Computed values

With RPBE//rev-vdW-DF2, we obtain for CH3 adsorbed on Mo(110) precovered with 2.3 acac per nm² (1.75 nm² cell, acac: acetylacetonate) (remark: the same calculation in rev-vdW-DF2 missed its lab check on clean surfaces; the layer has a lower arrangement that the search missed) an adsorption energy (negative if bound) of -1.79 eV.
Calculations on Co(CO)3(NO) adsorbed on Co/Si-terminated CoSi(100) precovered with 5.1 CH3 per nm² (1.17 nm² cell) with rev-vdW-DF2 (remark: this method missed its lab check on clean surfaces; the surface itself rearranges; the layer rearranges into a higher form than its reference, and a lower one may exist; an adsorbed state may be short-lived) yield an adsorption energy (negative if bound) of -2.07 eV.
With RPBE-D3//r²SCAN+rVV10, we obtain for aniline adsorbed on hydroxylated tetragonal SrTiO3(001), SrO-ended, with 3.3 OH that bridge two Sr and 3.3 lattice OH per nm² (not dissociated, surface concentration 0.83E14 cm-2) (remark: not checked against measurements; the real surface's reconstruction is left out; the surface is metastable, as it has a lower form; a bond of the surface opens) an adsorption energy (negative if bound) of -1.00 eV.
With RPBE-D3//r²SCAN+rVV10, we obtain for HfCp(NMe2)3 adsorbed on bare InP(110) (not dissociated, surface concentration 0.68E14 cm-2) (remark: the same calculation in r2SCAN+rVV10 missed its lab check) an adsorption energy (negative if bound) of -1.08 eV.